| Crystal | Space group | System | Method | Remark | Result |
|---|---|---|---|---|---|
| YB | R-3m | - | r2SCAN+rVV10 | - | G 31 GPa; elastic modulus 83 GPa |
| orthorhombic InAl3Sb4 | Pmc2_1 | - | r2SCAN | - | ΔE_f -0.25 eV atom⁻¹ |
| Hf2N2Po | P-4m2 | - | r2SCAN | - | G 31 GPa; elastic modulus 85 GPa |
| triclinic As2S11 | P1 | - | r2SCAN+D4 | - | incompressibility 11 GPa |
| rhombohedral Mg3Ni5Pt | R-3m | - | r2SCAN | - | ΔE_f -0.30 eV atom⁻¹ |
| monoclinic W3Te2Se4(201) surface | Cm | - | r2SCAN+rVV10 | may be polar | γ_surf 0.99 J m⁻² |
| RbSrCl3 | Pnma | (101) surface | r2SCAN | - | γ_surf 0.25 J m⁻² |
| YBiO2Cl2 | P4mm | - | r2SCAN | - | atomic volume 17.8 Å3/atom |
| rhombohedral Ti4Fe3Co(11-26) surface | R-3m | - | r2SCAN | - | work function φ 3.65 eV |
| MgAl3C2N | P63/mmc | Be on Al's site | the study of a defect (r2SCAN+rVV10, against HSE06's band edges, with one trapped carrier's self-interaction removed) | - | ΔH_f of the defect at E_F = E_VBM + E_g/2 in its most favorable growth limit 0.21 eV |
| cubic Zr3Hg | Pm-3n | - | r2SCAN | - | mass density 9.04 g/cm3; ΔE vs. competing phases -70 meV atom⁻¹; cohesive energy E_c 4.60 eV atom⁻¹; electronic density of states at the Fermi level N(E_F) 0.73 per eV per atom |
| triclinic FeVSi22O48 | P1 | - | r2SCAN | - | atomic volume 12.9 Å3/atom |